First-principles data

aqueous [Ce(C6H4O2)2(C6H5O2)(OH)]³⁻, roughly octahedral, doublet, ligand bound by 5 phenolic O, protonated at phenolic O; ligand, in any protonation state: catecholate by B3LYP-D4/C-PCM with no outer waters → shortest bond length from Ce to the ligand's phenolic O 2.407 Å, longest bond length from Ce to the ligand's phenolic O 2.471 Å, d(Ce–OH) 2.326 Å